First-principles data

| crystal | case | functional | remark | shortest S–S bond length at the defect (64-site supercell, single k-point) [Å] |
|---|---|---|---|---|
| zinc-blende ZnS | S antisite on the Zn site, charge state +2, Cs symmetry | HSE06 at r2SCAN's lattice | the structure may be metastable in r2SCAN; the ground state's spin is unsure; the defect has a further local mode, which wasn't calculated | 1.987 |